Calculated properties

r2SCAN gives TaNb2O5 (P-1, no. 2) a theoretical least direct gap of 0.41 eV.